Computed values

Li-Mg-Au-Sn compound LiMgAuSn (space group F4̄3m) | PBE | min. optical phonon freq. at Γ (imag. as negative) 106.7 cm-1
zinc-blende GaN (space group F-43m), +1.5% uniaxial strain along [111] | PBE | min. optical phonon freq. at Γ (imag. as negative) 496.2 cm-1 | one-third of the trace of the high-frequency dielectric tensor 6.229 | mean long-wavelength refractive index 2.496; vs lab value: unstrained GaN (zinc blende, F-43m): electronic permittivity 5.35 (single crystal, 300 K), refractive index 2.3 (infrared)
AlB2-type YB₂, uniaxial strain ε = -3% along [112̄0] | r2SCAN | min. optical phonon freq. at Γ (imag. as negative) 350.0 cm-1
LiPSe₂ (space group Cm) | PBEsol | min. optical phonon freq. at Γ (imag. as negative) 37.88 cm-1
t-Te, at 1 gigapascals | PBE+D3(BJ) | min. optical phonon freq. at Γ (imag. as negative) 80.71 cm-1
In₄Se₃S (space group P3m1) | PBE+D3(BJ) | min. optical phonon freq. at Γ (imag. as negative) 18.57 cm-1
Ta-Zn-Sn compound Ta₂ZnSn (space group Pmmm), +1.6% equibiaxial strain in (001), other strain components zero | PET-OMAD-S (machine-learned potential) | min. optical phonon freq. at Γ (imag. as negative) -36.50 cm-1
Si2CGe (space group P-4m2), +2% biaxial strain in the (001) plane | PET-OMAD-S (machine-learned potential) | min. optical phonon freq. at Γ (imag. as negative) 170.5 cm-1
InGa₂AlO₆ (indium gallium aluminum oxide) (space group R3), under biaxial strain of +1.2% in the (0001) plane | PBEsol | min. optical phonon freq. at Γ (imag. as negative) 147.1 cm-1 | one-third of the trace of the high-frequency dielectric tensor 4.333 | mean long-wavelength refractive index 2.082 | Δn (n_e − n_o) -0.038
YScAs2 (space group P4/mmm) | PBEsol | min. optical phonon freq. at Γ (imag. as negative) 97.30 cm-1
HfWSiC (space group Pmmm) | PET-OMAD-S (machine-learned potential) | min. optical phonon freq. at Γ (imag. as negative) -276.0 cm-1
zinc-blende InP (space group F-43m), +1.2% shear strain between [110] and [001] | GFN1-xTB (tight binding) | min. optical phonon freq. at Γ (imag. as negative) 331.8 cm-1
Au-Pd-Sn compound Au₅Pd₃Sn₈ (space group P3̄m1) | PET-OMat-S (machine-learned potential) | min. optical phonon freq. at Γ (imag. as negative) 22.68 cm-1
Cs₂Zn₃N₂Se (space group P6/mmm) | MACE-MPA-0+D3(BJ) (machine-learned potential) | min. optical phonon freq. at Γ (imag. as negative) -98.80 cm-1
Hf₄VTa₅Si₆ (hafnium vanadium tantalum silicide) (space group P3) | PET-OMAD-S (machine-learned potential) | min. optical phonon freq. at Γ (imag. as negative) 61.44 cm-1
ZnSiN₂ (space group R3m) | PBE | min. optical phonon freq. at Γ (imag. as negative) 164.3 cm-1
ZrSi₅N₈ (space group Pm) | GFN1-xTB (tight binding) | min. optical phonon freq. at Γ (imag. as negative) 65.01 cm-1
Pb₂SrZr₃O₉ (lead strontium zirconium oxide) (space group P4/mmm) | PBE | min. optical phonon freq. at Γ (imag. as negative) -115.1 cm-1
Ti₃NbSi₂Ge₂ (space group Pmmm) | PET-OMAD-S (machine-learned potential) | min. optical phonon freq. at Γ (imag. as negative) -41.67 cm-1
Cd2PbSe3 (space group I-4m2) | PBEsol | min. optical phonon freq. at Γ (imag. as negative) 21.21 cm-1
CeRu4P12 (space group Im-3), at 4 GPa | r2SCAN | min. optical phonon freq. at Γ (imag. as negative) 89.48 cm-1
MnCoSb₂As₂ (space group Pm) | MACE-MPA-0 (machine-learned potential) | min. optical phonon freq. at Γ (imag. as negative) 93.55 cm-1
Mg₄NSbCl₂ (space group I4̄m2) | PET-OMAD-S (machine-learned potential) | min. optical phonon freq. at Γ (imag. as negative) -213.0 cm-1
Sn₄O₇Te (space group Pmm2) | MACE-MPA-0 (machine-learned potential) | min. optical phonon freq. at Γ (imag. as negative) -28.96 cm-1
B20 CoSi (space group P213), +2.4% biaxial strain in the (001) plane | MACE-MPA-0 (machine-learned potential) | min. optical phonon freq. at Γ (imag. as negative) 148.4 cm-1
LaScO₃ (lanthanum scandium oxide) (space group I4/mcm) | MACE-MPA-0 (machine-learned potential) | min. optical phonon freq. at Γ (imag. as negative) -163.6 cm-1
CdHgSSe (space group P3m1), uniaxial [112̄0] strain of +1.5%, laterally clamped | Stillinger-Weber (force field) | min. optical phonon freq. at Γ (imag. as negative) 67.37 cm-1
Ca₂TiSnO₆ (calcium titanium tin oxide) (space group Pmm2) | MACE-MPA-0 (machine-learned potential) | min. optical phonon freq. at Γ (imag. as negative) 55.14 cm-1
rutile FeF₂ (space group P4₂/mnm) | PBEsol | min. optical phonon freq. at Γ (imag. as negative) 61.89 cm-1
tetragonal Bi₂Pd, under biaxial strain of -2.4% in the (001) plane | LDA | min. optical phonon freq. at Γ (imag. as negative) 47.03 cm-1
W-Pt compound WPt₃ (space group I4/mmm) | r2SCAN | min. optical phonon freq. at Γ (imag. as negative) 101.0 cm-1
Fe-Pt-Ni compound FePtNi₆ (space group Fm3̄m) | PBEsol | min. optical phonon freq. at Γ (imag. as negative) 109.8 cm-1